First-principles data

When ordered Ba$_{0.5}$Sr$_{0.5}$CuSF (P4mm, no. 99) (shear strain of +3.6% between the [110] and [001] directions) is calculated with BEEF-vdW, the energy relative to the unstrained structure is 2.376 meV per atom and the shear stress is 1.132 GPa.
When ZnCaLi$_{2}$Rb$_{2}$Se$_{4}$ (C222, no. 21) (shear strain of +1.12% between the [010] and [001] directions) is calculated with PET-OMat-S+D3(BJ) (machine-learned potential), the energy relative to the unstrained structure is 0.090 meV per atom and the shear stress is 0.093 GPa.
When rock salt zinc monoxide (uniaxially strained by -1.5% along [111], zero transverse strain) is calculated with vdW-DF-cx, the energy relative to the unstrained structure is 1.978 meV per atom and the tension-positive uniaxial stress is -3.761 GPa.
We ran DFT (r2SCAN) on Zn$_{2}$Be$_{3}$SeTe$_{4}$ (R3m, no. 160) (-0.75% [11$\bar{2}$0] uniaxial strain) and found that its energy relative to the unstrained structure is 0.383 meV per atom and its tension-positive uniaxial stress is -0.693 GPa.
We ran SCAN+rVV10 on half-Heusler RhZrSb (biaxially strained by +1% in the (110) plane) and found that its energy relative to the unstrained structure is 3.412 meV per atom and its mean in-plane normal stress in the tension-positive convention is 2.757 GPa.
We ran r²SCAN+D3(BJ) on CuLiNaPS$_{4}$ (I$\bar{4}$, no. 82) (biaxially strained by +1.6% in the (001) plane) and found that its energy relative to the unstrained structure is 1.190 meV per atom and its mean in-plane normal stress in the tension-positive convention is 0.628 GPa.
When half-Heusler SnRhTa (biaxially strained by +3% in the (001) plane) is calculated with DFT (r2SCAN), the energy relative to the unstrained structure is 28.29 meV per atom and the mean in-plane normal stress in the tension-positive convention is 7.649 GPa.
When GaAlCuS$_{3}$Br (Cm, no. 8) (shear strain of +3% between the [001] and [010] directions) is calculated with DFT (r2SCAN), the energy relative to the unstrained structure is 1.696 meV per atom and the shear stress is 0.839 GPa.
We ran TM on CuPN$_{2}$ (I$\bar{4}$2d, no. 122) (+0.8% [001] uniaxial strain) and found that its energy relative to the unstrained structure is 0.333 meV per atom and its tension-positive uniaxial stress is 1.628 GPa.
We ran hybrid DFT (HSE06) on niobium diphosphide (NbP$_{2}$) (C2/m, no. 12) (+3.6% [010] uniaxial strain) and found that its energy relative to the unstrained structure is 16.85 meV per atom and its tension-positive uniaxial stress is 8.290 GPa.
When potassium metatantalate (KTaO$_{3}$) (Pm$\bar{3}$m, no. 221) (+2% [111] uniaxial strain) is calculated with DFT (PBEsol), the energy relative to the unstrained structure is 3.986 meV per atom and the tension-positive uniaxial stress is 5.058 GPa.
When HgLaMg$_{2}$P$_{3}$ (P6$_{3}$/mmc, no. 194) (+2.4% [11$\bar{2}$0] uniaxial strain) is calculated with optPBE-vdW, the energy relative to the unstrained structure is 3.560 meV per atom and the tension-positive uniaxial stress is 2.168 GPa.
When ordered Mg$_{0.5}$Zn$_{0.5}$O (I4$_{1}$/amd, no. 141) (biaxially strained by -1.5% in the (001) plane) is calculated with rigid-ion Morse (force field), the energy relative to the unstrained structure is 4.717 meV per atom and the mean in-plane normal stress in the tension-positive convention is -5.649 GPa.
We ran rigid-ion Morse (force field) on baddeleyite (zirconium(IV) oxide) (-1.2% [010] uniaxial strain) and found that its energy relative to the unstrained structure is 1.281 meV per atom and its tension-positive uniaxial stress is -2.364 GPa.
We ran PBEsol+D3(BJ) on wurtzite cadmium(II) selenide (biaxially strained by -0.5% in the (11$\bar{2}$0) plane) and found that its energy relative to the unstrained structure is 0.321 meV per atom and its mean in-plane normal stress in the tension-positive convention is -0.325 GPa.
We ran DFT (r2SCAN) on SrCaS2 (P4/mmm) (+3% biaxial strain in the (001) plane, other dimensions held) and found that its energy relative to the unstrained structure is 18.34 meV per atom and its mean in-plane normal stress in the tension-positive convention is 3.648 GPa.